IrTl2PO8 (space group Cmmm) | PBEsol | formation energy -1.0 eV per atom
CaNiSi2 (space group P63/mmc) | TM | formation energy -0.6 eV per atom
CdAsP (space group C2, no. 5) | LAK (remark: doubtful: it includes the strain energy of another functional's geometry) | formation energy -0.2 eV per atom
Pd2InTe (space group P-6m2) | rVV10 | formation energy -0.4 eV per atom